DFT results

When a F-on-O substitution (site 3 of 8) in SnSiO4 in P21, monoclinic (site fraction 1/16) is calculated with SevenNet-0 (machine-learned potential), the energy of substitution is 0.31 eV.
When a Te-on-As substitution (next to 4 Ga) in Ga2AlAs3 in P3m1, trigonal (site fraction 1/12) is calculated with revPBE (remark: doubtful: it includes the strain energy of another functional's geometry), the energy of substitution is 0.71 eV.
We ran PET-OMat-S (machine-learned potential) on a Cd-on-Mg substitution in Mg2VBr6 in P-31m, trigonal (site fraction 1/6) and found that its energy of substitution is 1.89 eV.
We ran PBEsol on Se substituting for As (next to 3 Al and 1 Ga) in Ga4Al3BN4As4 in P3m1 (1 in 8) and found that its energy of substitution is -0.81 eV.